compound & space group & case & functional & substitution energy E$_{sub}$ [eV] \\
\hline
In$_{2}$SeS & R3m, #160 & As$_{\mathrm{S}}$ center (site 1 of 2), sublattice concentration 1/8 & LDA & 1.79 \\